Computed values

r²SCAN+U predicts that FeLi₄AsO₆ (C2) has a hole mass (along b) of 4.3 m_e, a hole mass (at 10° from [101]) of 5.2 m_e and a hole mass (at 10° from [10−1]) of 5.6 m_e.
r²SCAN+rVV10 predicts that C₁₀H₆N₈ (P2₁/c) has a hole mass (along b) of 4.2 m_e and a hole mass (at 10° from [10−1]) of 5.9 m_e.
r²SCAN gives CuTb₃SiSe₇ (P6₃) a hole mass (in the ab plane) of 0.76 m_e and a hole mass (along c) of 3.9 m_e.
r²SCAN+rVV10 gives Bi₂CdFr₄ (R3̄m) a hole mass (in the ab plane) of 1.0 m_e and a hole mass (along c) of 1.3 m_e.
r²SCAN+U gives WMg₂Na₃O₆ (C2/m) a hole mass (along b) of 9.2 m_e and a hole mass (at 8° from a) of 25 m_e.
r²SCAN predicts that Ag₂P₃ (C2/m) has a hole mass (at 8° from the normal to the bc plane) of 0.54 m_e, a hole mass (along b) of 0.76 m_e and a hole mass (at 8° from c) of 0.84 m_e.
r²SCAN+rVV10 gives PdTl₂Br₃Cl (Amm2) a hole mass (along a) of 0.40 m_e, a hole mass (along c) of 0.57 m_e and a hole mass (along b) of 0.77 m_e.
r²SCAN+U+rVV10 gives VNa₂Br₄ (Cmmm) a hole mass (along c) of 3.5 m_e, a hole mass (along b) of 4.0 m_e and a hole mass (along a) of 6.0 m_e.
r²SCAN+rVV10 gives C₄H₇N₂O₃PZn (P2₁2₁2₁) a hole mass (along a) of 2.3 m_e.
r²SCAN predicts that MgTeO₃ (magnesium tellurite) (Pnma) has a hole mass (along a) of 1.9 m_e, a hole mass (along c) of 4.3 m_e and a hole mass (along b) of 8.4 m_e.
r²SCAN predicts that Gd₂O₃ (gadolinium(III) oxide) (R3̄c) has a hole mass (in the ab plane) of 3.2 m_e and a hole mass (along c) of 3.1 m_e.
r²SCAN+U gives CrFeYO₅ (P2₁/c) a hole mass (at 4° from the normal to the ab plane) of 0.64 m_e, a hole mass (at 4° from a) of 2.5 m_e and a hole mass (along b) of 4.4 m_e.
r²SCAN predicts that Cd₃NaCsO₄ (Cm) has a hole mass (along b) of 1.3 m_e, a hole mass (at 16° from a) of 6.8 m_e and a hole mass (at 16° from the normal to the ab plane) of 16 m_e.
r²SCAN+rVV10 predicts that MgZnSe2 (Pmc21) has a hole mass (along a) of 1.1 m_e, a hole mass (along c) of 1.6 m_e and a hole mass (along b) of 1.7 m_e.
r²SCAN+U predicts that TlFeSe₂O₈ (R3̄) has a hole mass (in the ab plane) of 5.4 m_e and a hole mass (along c) of 15 m_e.
r²SCAN predicts that Al₃CuAs₂Se₂ (P4̄m2) has a hole mass (in the ab plane) of 0.83 m_e and a hole mass (along c) of 2.5 m_e.